amorphous In-Zn-O with In:Zn = 5:1, O atom (bonded to 3 In; 2.88 Å from the defect) at interstitial H (charge +1; as a hydroxyl; nearest metals In at 2.5 Å, In at 2.6 Å, In at 2.7 Å, In at 2.8 Å and Zn at 2.9 Å) by HSE06 on r²SCAN geometries (remark: such values missed their lab check; a learned potential made the glass) → nuclear quadrupole coupling constant C_Q of ¹⁷O 5.25 MHz
NH₃* → NH₂* + H* on Ru(101̄5) at a DMBD precoverage of 1.2 nm⁻², 1.69 nm² cell, dmbd: 2,3-dimethylbutadiene by r²SCAN+rVV10//rev-vdW-DF2 (remark: the same calculation in rev-vdW-DF2 missed its lab check on clean surfaces' barriers; the clean surface's cell may differ in width) → change in apparent activation energy relative to the clean surface, both measured from the gas phase 0.04 eV
β-Si₃N₄(0001) surface with NH₂ and NH densities of 6.0 and 6.0 nm⁻², then with 1.3 nm⁻² of HF added, recoil ejection of HF from the surface, HF kicked as a whole along the outward surface normal, no covalent bonds to the surface, F 0.94 Å below the highest atom, 1.50 nm² cell, 0 K by RPBE on r²SCAN geometries (remark: not checked against measurements) → energy cost of removing a neutral HF group with both fragment and surface held rigid 1.15 eV
an O vacancy with added 2 H near the interface of amorphous Al2O3 on amorphous SiO2, 1.2 Å into the amorphous Al2O3 from interface 1 by HISS (remark: one site in one model; the defect moves or rebonds away from this site; a nearby site is lower; a lower state of another sort isn't counted; not checked against measurements) → E_b relative to 2 free H atoms (positive if bound), E_F at the CBM of a-Al₂O₃ 4.70 eV
cleavage of one Mo–N(CH₃)₂ bond in adsorbed Mo((CH₃)₃CN)2(N(CH₃)₂)2 to give Mo((CH₃)₃CN)2(N(CH₃)₂)* + N(CH₃)₂* on the Mo(321) slab precovered by 5.4 CH₃ species per nm², surface cell area 1.67 nm² by harmonic transition-state theory on RPBE//rev-vdW-DF2 (remark: the barrier may be far too high, as the path may not begin at the reactant's lowest pose; the saddle has no imaginary mode on a rigid slab; the layer rearranges into a higher form than its reference, and a lower one may exist; the search may have missed a lower arrangement of the layer; may be too fast, as any rise to the separated fragments isn't counted) → common logarithm of the reaction probability per surface collision from the gas phase at 300 °C, layer blocking not included -56.2
amorphous In-Ga-O with In:Ga = 3:1, O atom (bonded to 4 In; 2.56 Å from the defect) at an O vacancy holding two H (charge 0; as two H on metals; the missing O was bonded to 4 In; nearest metals In at 2.2 Å, In at 2.2 Å, In at 2.2 Å, In at 2.4 Å and In at 3.7 Å) by HSE06 on r²SCAN geometries (remark: such values missed their lab check; a learned potential made the glass) → nuclear quadrupole coupling constant C_Q of ¹⁷O -1.84 MHz
Sn monomer on Ta(110) by r²SCAN+rVV10 → shortest adatom–Ta bond length at the global-minimum site 2.80 Å, adatom height at the lowest-energy site, relative to the outermost atom of the clean surface 2.19 Å, Bader partial charge at the energetically preferred site -0.37 e, abs(m_s) of the adatom from Hirshfeld partitioning, lowest-energy adsorption site 0.00 μ_B
gaseous InCl2(NHtBu), name: (tert-butylamido)dichloroindium by binary-encounter-Bethe (BEB) theory on G0W0 levels//ωB97X-D3(BJ) (remark: this method missed its lab check) → peak total electron-impact ionisation cross-section 24.6 Å²
the gas-phase protolysis IrF6 + CH3C(O)OH → Ir(CH3C(O)O)F5 + HF by transition-state theory with Eckart tunneling on PW6B95-D3(BJ)//ωB97X-D3(BJ) (remark: the same calculation in ωB97M-V missed its lab check on rates; strong spin-orbit coupling is left out) → log10 of the high-pressure-limit rate constant (cm³ molecule⁻¹ s⁻¹) at 100 °C -29.6, log10 of the high-pressure-limit rate constant (cm³ molecule⁻¹ s⁻¹) at 200 °C -26.0, log10 of the high-pressure-limit rate constant (cm³ molecule⁻¹ s⁻¹) at 300 °C -23.6, log10 of the high-pressure-limit rate constant (cm³ molecule⁻¹ s⁻¹) at 400 °C -21.9
product adduct in the gas-phase ligand-exchange reaction of TiBr₄ with In(CH₃)₃ to give Ti(CH₃)Br₃ and In(CH₃)₂Br, singlet state by PBE0-D3(BJ)//ωB97X-D3(BJ) (remark: not checked against measurements) → H − H(separated reactants) at 298 K -73.4 kJ/mol
4H-silicon carbide in P6₃mc, substitutional Y impurity at the Si site, neutral defect with 1 unpaired electron, at the Si k site of the 4H polytype by DFT (r2SCAN) (remark: rough, as its electronic state depends on the k-points) → minimum principal value of the onsite force-constant tensor Φ_ii of the yttrium atom 16.3 eV/Å², intermediate principal value of the onsite force-constant tensor Φ_ii of the yttrium atom 18.4 eV/Å², Y self-force constant along the stiffest principal axis 23.2 eV/Å²
hydroxyl-terminated monoclinic HfO₂(1̄11) with 2.3 terminal and 2.3 bridged OH per nm², band of the symmetric Mo-F stretch of F bonded to Mo (one mode per cell) at the reacting site before the step O-MoF5* + H2O → O-MoF4(OH)* + HF (earlier: MoF6 binds at O-H and loses F as HF), cell area 1.3 nm² by DFT (PBEsol) (remark: other bonds also changed, which the equation doesn't show) → mean internuclear distance r of the bonds taking part in the stretch 1.845 Å
Cl_O in amorphous In-Ga-Zn-O (In:Ga:Zn = 5:1:3), O site with d(O–Ga) = 1.79 Å, d(O–Zn) = 1.88 Å, d(O–In) = 2.10 Å in the defect-free cell by HISS (remark: a learned potential made the glass; not checked against measurements; one site in one model) → Fermi level, counted upwards from the conduction band minimum, at which the ion takes two electrons and parts into a neutral O vacancy and a distant ion (charge +1) -0.33 eV
reactant complex of the gas-phase ligand exchange Co(Me-amd)2 + Zn(C2H5)2 → Co(Me-amd)(C2H5) + Zn(Me-amd)(C2H5), quartet; Me-amd: N,N'-dimethylacetamidinate by ωB97X-D3(BJ) → separation of the zinc and nitrogen atoms between which the reaction forms a bond 2.39 Å, Zn-N MBO (bond formed on reaction) 0.10
pristine CoSi₂(111) terminated by a complete Si–Co–Si triple layer, C atom (bonded to H, 2 C and Hf) of intact adsorbed HfCp(NMe2)3, coverage 0.91 × 10¹⁴ cm⁻² by r²SCAN ΔSCF on r²SCAN+rVV10 geometries (remark: its lab check passed, but had no case like this; partly dissociated, with a bond stretched by over 18%; the hole is probably overscreened in this small cell; a charge-transfer final state, so the main line may lie higher) → C 1s binding energy (referenced to the Fermi level, calibrated to one measured line) 284.05 eV
surface reaction MoCl₅_ad → MoCl₄_ad + Cl_ad on Si-terminated Mo₃Si(110) in the presence of 17.7 coadsorbed Mo per nm², surface cell area 1.35 nm² by optB88-vdW//rev-vdW-DF2 (remark: the same calculation in rev-vdW-DF2 missed its lab check on clean surfaces' barriers; a reactant or product has no intact minimum; further bonds break past the saddle) → E_TS relative to the gas-phase reactant -7.94 eV